1H-CaAlSi; r²SCAN; ratio of the second-largest to the largest principal plasma energy 1
rhombohedral CaYS₂ (space group R3̄m, no. 166); r²SCAN; ratio of the second-largest to the largest principal plasma energy 1; mean interband contribution to Im ε between 800 and 2500 nm 2.8; ⟨σ_abs⟩/V over the 700–1350 nm band for a small sphere in H₂O 28.8 μm² per μm³; ⟨σ_abs⟩/V over the 400–700 nm band for a small sphere in H₂O 22.4 μm² per μm³
hexagonal barium disilicide (BaSi₂) (space group P6/mmm, no. 191); r²SCAN; ratio of the second-largest to the largest principal plasma energy 1
Lu2SbO2 (space group I4/mmm); r2SCAN+rVV10; ratio of the second-largest to the largest principal plasma energy 1
tetragonal Rb₂Te₇ (space group P4/m, no. 83); r2SCAN+rVV10; ratio of the second-largest to the largest principal plasma energy 1
trigonal K₄B₃N₃ (space group P321, no. 150); r²SCAN; ratio of the second-largest to the largest principal plasma energy 1
orthorhombic Ca₄NiAu (space group Pmc2₁, no. 26); r²SCAN; ratio of the second-largest to the largest principal plasma energy 0.94; mean interband contribution to Im ε between 800 and 2500 nm 32.9; ⟨σ_abs⟩/V over the 700–1350 nm band for a small sphere in H₂O 7.3 μm² per μm³; ⟨σ_abs⟩/V over the 400–700 nm band for a small sphere in H₂O 41.6 μm² per μm³
rhombohedral YThP₂ (space group R3̄m, no. 166); r²SCAN; ratio of the second-largest to the largest principal plasma energy 0.93
cubic nickel ditelluride (NiTe₂) (space group Pa3̄, no. 205), wavelength: 250, thickness: 10; r²SCAN (remark: only rough, in a semimetal); ratio of the second-largest to the largest principal plasma energy 0.81
cubic LiPdAl₂ (space group Fm3̄m, no. 225); r²SCAN; ratio of the second-largest to the largest principal plasma energy 1